DFT results

* 4H-SiC in P6₃mc, C–C complex (C_Si–Cᵢ), 4H polytype, charge +1, spin 1/2, on the quasi-cubic site of Si, about Cs symmetry, nucleus: Si with 4 C at 1.87 to 1.89 Å, 2.75 Å from the atom with the most spin, mean of 2 alike: PBEsol on HSE06 geometries (remark: the isotropic part lacks core polarization) isotropic ²⁹Si hyperfine coupling a -53.9 MHz, axial ²⁹Si hyperfine coupling b (A∥ = a + 2b) -4.72 MHz